Computed values

Task: estimate the r2SCAN+rVV10 with HSE06 band edges result for Al vacancy in InAl2As3 [Cc] (site 4a at 0.0 0.25 0.5) (remark: further charges may be stable).
Answer: E_ZPL (electron capture, initial charge -2) 1.04 eV, d_FC (electron capture, initial charge state -2) 0.13 eV, mean phonon energy ħω for electron capture at q = -2 28 meV, S (Huang–Rhys, lower bound) for e⁻ capture at q = -2 4.7, classical NMP barrier (e⁻ capture, initial charge state -2) 1.56 eV and photoluminescence peak energy for radiative recombination of a conduction-band electron with the defect in charge state -2 0.91 eV

Task: estimate the r2SCAN+rVV10 result for In3AsTe3 [Cm, monoclinic].
Answer: first-neighbor distance r(In–As) 2.63 Å and first-neighbor distance r(In–Te) 2.72 Å

Q: What does HSE06 give for interstitial oxygen (O_i) in La2YRhO6 [P21/c, monoclinic] (remark: further charges may be stable)?
A: The (2-/0) transition level above the valence band is 1.56 eV and the (2-/0) transition level below the conduction band is 2.07 eV.

Task: estimate the HSE06 result for a pair made of a niobium dopant on a zirconium site and an interstitial fluorine atom (Nb_Zr–F_i) in baddeleyite (zirconia) (remark: Nb_Zr–F_i(+2) can rearrange into a lower defect; Nb_Zr–F_i(+2) is lower with its parts further apart; Nb_Zr–F_i can rearrange into a lower defect; the host may rearrange around Nb_Zr–F_i(+2)).
Answer: defect magnetic moment μ in the q = +2 state 2 Bohr magnetons

Task: estimate the HSE06 result for a pair made of a silicon dopant on a hafnium site and interstitial oxygen (Si_Hf–O_i) in HZO [Pc, monoclinic] (chemically ordered alloy) (remark: some electrons of Si_Hf–O_i(-4) may be the host's own; Si_Hf–O_i(-4) may not be converged; shallow levels aren't counted).
Answer: lowest charge at which the defect is stable -4 e

Q: What does r2SCAN with HSE06 band edges give for Mg vacancy in MgZnSeS [R3m]?
A: The (2-/1-) double acceptor level above the valence band is 1.45 eV and the (2-/1-) double acceptor level below the conduction band is 1.58 eV.

Q: What does r2SCAN give for the (100) surface of CrCoPt2 [P4/mmm] (ending in CrPt over CoPt)?
A: The work function Φ is 4.80 eV.

Q: What does HSE06 give for a vacant barium site (Va_Ba) in BaPd(SO4)2 [C2/m, monoclinic] (remark: further charges may be stable)?
A: The (2-/1-) double acceptor level above the valence band is 1.40 eV and the (2-/1-) double acceptor level below the conduction band is 1.93 eV.

Task: estimate the r2SCAN with HSE06 band edges result for a vacant oxygen site (Va_O) in Sr3CaHf4O12 [Pm, monoclinic] (1b position, fractional coordinates 0.07, 0.5, 0.51, optimal growth conditions for forming the defect) (remark: further charges may be stable).
Answer: E_f(q = +2, E_F = E_VBM) -6.87 eV, E_f(q = +1, E_F = E_VBM) -3.29 eV and E_f(q = 0, E_F = E_VBM) 1.25 eV

Q: What does r2SCAN+rVV10 with HSE06 band edges give for a silicon antisite on the aluminum site (Si_Al) in AgAlSiSe4 [I-4, tetragonal] (remark: further charges may be stable)?
A: The (1-/1+) transition level above the valence band is 2.08 eV and the (1-/1+) transition level below the conduction band is 0.86 eV.

Q: What does r2SCAN give for Y3BiO7 [P-1, triclinic]?
A: The mean atomic volume is 13.8 A^3/atom.

Task: estimate the r2SCAN+rVV10 with HSE06 band edges result for a bromine dopant on a selenium site (Br_Se) in InSbSe [Cm, monoclinic] (Wyckoff site 2a, (x, y, z) = (0.89, 0, 0.22), atomic chemical potentials minimizing the defect formation energy).
Answer: defect formation energy with E_F halfway between the VBM and CBM 0.62 eV

Task: estimate the r2SCAN result for a SrPtSi(110) slab [P213, cubic] (Sr-terminated, with SrPtSi beneath).
Answer: E_surf 1.10 J/m2

Task: estimate the r2SCAN result for a MgIn8(110) slab [I4/mmm, tetragonal] (terminated by 3 In, with MgIn2 beneath).
Answer: work function Φ 4.13 eV

Task: estimate the r2SCAN with HSE06 band edges result for a sulfur dopant on an oxygen site (S_O) in rock salt calcium oxide [Fm-3m, cubic] (defect formation energy minimized over growth conditions).
Answer: defect formation energy with E_F halfway between the VBM and CBM 2.07 eV

Q: What does r2SCAN give for a Ba2SrB18(100) slab [P4/mmm, tetragonal] (Ba2Sr-terminated, with 3 B beneath and, on the other side, terminated by 3 B, with 12 B beneath)?
A: The mean specific surface energy is 2.25 J/m2 and the average of the principal surface stresses (mean of both faces, tension positive) is -0.8 N/m.

Q: What does r2SCAN give for a dilute Ga dopant in CaRu2Ge2 [I4/mmm, tetragonal] (remark: it replaces Ge)?
A: The E_sol at the solubility limit is 0.29 eV and the solute misfit volume is 0.6 Å³ per solute atom.

Q: What does r2SCAN give for the (100) surface of GaMo4Te4Se4 [F-43m] (ending in Te2Se2 over 2 Mo)?
A: The out-of-plane displacement of outer selenium atoms (positive away from the slab centre) is -0.01 Å and the out-of-plane displacement of outer tellurium atoms (positive away from the slab centre) is 0.10 Å.

Task: estimate the r2SCAN with HSE06 band edges result for a thulium dopant on a lanthanum site (Tm_La) in H-lanthanum borate [P21/m, monoclinic] (remark: further charges may be stable).
Answer: E_ZPL (electron capture, initial charge +1) 5.40 eV, d_FC (electron capture, initial charge state +1) 1.31 eV, mean phonon energy ħω for electron capture at q = +1 67 meV, classical NMP barrier (e⁻ capture, initial charge state +1) 3.19 eV, photoluminescence peak energy for radiative recombination of a conduction-band electron with the defect in charge state +1 4.09 eV and emission bandwidth at 300 K for electron capture by a center of charge +1 0.75 eV

Q: What does r2SCAN with HSE06 band edges give for a vacant boron site (Va_B) in Ba2BN2F [Pnma, orthorhombic] (defect formation energy minimized over growth conditions)?
A: The defect formation energy with E_F halfway between the VBM and CBM is 0.67 eV.

Q: What does r2SCAN give for an YAu2Si2(101) slab [I4/mmm, tetragonal] (terminated by half a layer of Y, with Au beneath)?
A: The work function Φ is 3.41 eV.

Q: What does r2SCAN give for a random alloy of Ti0.5Hf0.5CuSn [P63mc]?
A: The mean atomic volume is 17.7 A^3/atom.

Task: estimate the r2SCAN with HSE06 band edges result for interstitial silicon (Si_i) in wurtzite silicon carbide (defect formation energy minimized over growth conditions).
Answer: E_f(q = -2, E_F = E_VBM) 16.64 eV

Task: estimate the r2SCAN result for TbErAg2Se4 [Cmm2, orthorhombic] (remark: 4f levels left out).
Answer: convex hull distance ΔE_hull 0.0 meV/atom and mass density 7.32 g cm⁻³